Computed values

According to HSE06@PBE, orthorhombic SrPbZr2O6 (Pmm2) (with the lattice vectors of CaPbZr2O6) has a theoretical band gap of 4.91 eV.